First-principles data

r2SCAN+rVV10 gives a substrate-free film of 6 cation layers cut parallel to (0001) from a wurtzite-type ZnO crystal (P63mc) (2×2 slab, Cl⁻ on the positive side and H⁺ on the negative side, each at a coverage of 1 per 36 Å²) (remark: not checked against measurements) a projection of the mid-slab polar displacement onto its bulk direction, normalized by the bulk magnitude of 76 %, a magnitude of the lateral cation–anion polar displacement at the film's mid-thickness of 0.001 Å and a polar displacement of cations relative to anions at the film center, toward the positive surface of 0.472 Å.
r2SCAN+rVV10 predicts that a free-standing (001) slab of polar orthorhombic (Pca21) ZrO₂ with 3 cation layers (uncapped clean surfaces, c-axis polar) (remark: not checked against measurements; it may have no barrier to the lower form; only metastable) has a projection of the mid-slab polar displacement onto its bulk direction, normalized by the bulk magnitude of 41 %, a magnitude of the lateral cation–anion polar displacement at the film's mid-thickness of 0.026 Å and a polar displacement of cations relative to anions at the film center, toward the positive surface of 0.118 Å.